DFT results

Task: estimate the vdW-DF-C09 result for NbMoTe$_4$ (Amm2, no. 38).
Answer: density of states within about 0.2 eV of the Fermi level 0.605 states/eV per atom

Q: What does mBEEF give for ordered Cu$_4$Sn$_{0.5}$Ge$_{0.5}$ (P422, no. 89) (uniaxial strain ε = +0.5% along [110])?
A: The density of states within about 0.2 eV of the Fermi level is 0.244 states/eV per atom.

Q: What does DFT-HSE06 give for Co2Ag2Ir3 (Cm) (-1.6% biaxial strain in the (001) plane) (remark: doubtful: the cell isn't fully relaxed)?
A: The density of states within about 0.2 eV of the Fermi level is 0.312 states/eV per atom, the spin polarisation near the Fermi level is 8.92 %, the largest spin moment on one atom is 2.368 μB, the energy relative to the unstrained cell is -1.019 meV/atom and the mean in-plane stress, positive in tension is -3.999 GPa.

Q: What does DFT-r2SCAN give for TaRu$_3$ (I4/mmm, no. 139)?
A: The density of states within about 0.2 eV of the Fermi level is 0.986 states/eV per atom, the mean Fermi velocity is 4.562 10⁵ m/s, the shear modulus (Hill average) is 138.3 GPa, the Young's modulus (Hill average) is 359.1 GPa, the elastic constant C11 is 407.3 GPa and the elastic constant C12 is 261.7 GPa.

Q: What does r²SCAN+SOC give for Ta$_5$Ag$_3$ (Cmm2, no. 35)?
A: The density of states within about 0.2 eV of the Fermi level is 0.851 states/eV per atom.

Q: What does DFT-r2SCAN give for VMoNi8 (P4/m) (+1.6% uniaxial strain along [100])?
A: The density of states within about 0.2 eV of the Fermi level is 1.099 states/eV per atom, the energy relative to the unstrained cell is 1.489 meV/atom and the uniaxial stress, positive in tension is 2.868 GPa.

Task: estimate the HSEsol result for NbMoAl$_6$ (P4/mmm, no. 123).
Answer: density of states within about 0.2 eV of the Fermi level 0.316 states/eV per atom

Task: estimate the DFT-r2SCAN result for Pd$_2$Cu$_2$Ag$_3$ (Cm, no. 8) (biaxial ε$_∥$ = +2%, (010) plane).
Answer: density of states within about 0.2 eV of the Fermi level 0.289 states/eV per atom, energy relative to the unstrained cell 1.451 meV/atom and mean in-plane stress, positive in tension 0.666 GPa